With DFT (PBEsol), we obtain for ZrIn2Ga (I4/mmm) (at 0.5 GPa) a volume of 20 Å³ per atom.

With PET-OMat-S (machine-learned potential), we obtain for TiRuAl₂ (Fm3̄m, no. 225) (remark: doubtful: the cell is unstable against strain in DFT) an elastic constant C11 of 137.3 GPa, an elastic constant C12 of 150.1 GPa and an elastic constant C44 of 87.06 GPa.

With DFT (PBEsol), we obtain for K2Cu2SSe (Amm2) a lowest optical phonon at the zone centre (negative if imaginary) of 32.84 cm⁻¹, a mean electronic relative permittivity of 4.806 and a long-wavelength refractive index (mean over directions) of 2.192.

Calculations on Ti3Co2Cu (P4/mmm) (+1.5% biaxial strain in the (001) plane) with DFT (PBEsol) yield a magnetic moment of 0.1 μB per atom.

With Stillinger-Weber (force field), we obtain for Cd₂ZnSeTe₂ (Cm, no. 8) a shear modulus (Hill average) of 23.81 GPa, a Young's modulus (Hill average) of 61.81 GPa, a Poisson's ratio (Hill average) of 0.298, a longitudinal speed of sound in a polycrystal of 3.784 km/s, a transverse speed of sound in a polycrystal of 2.029 km/s and an elastic Debye temperature of 217.4 K.

With PET-OMat-S (machine-learned potential), we obtain for PdIn2SnBi (P3m1) a lowest optical phonon at the zone centre (negative if imaginary) of 61.07 cm⁻¹.

With r2SCAN0, we obtain for Sb₄Se₄BrCl₃ (P3m1, no. 156) (-3.6% strain along [11̄00], no Poisson relaxation) a computed smallest direct gap of 2.191 eV.

Calculations on TiMo6 (R-3m) with HSE06 hybrid DFT yield a density of states within about 0.2 eV of the Fermi level of 0.410 states/eV per atom.

Calculations on YScGeO5 (C2/c) with rVV10 yield a hole mass (harmonic mean over directions) of 1.079 m_e.

With LAK, we obtain for Ni2Al (Cmc21) a density of states within about 0.2 eV of the Fermi level of 0.718 states/eV per atom.

Calculations on TiV₂Ru (F4̄3m, no. 216) with vdW-DF-C09 yield a volume of 14 Å³ per atom.

With r2SCAN+SOC, we obtain for Ti₃AlC₂ (P6₃/mmc, no. 194) a density of states within about 0.4 eV of the Fermi level of 0.300 states/eV per atom.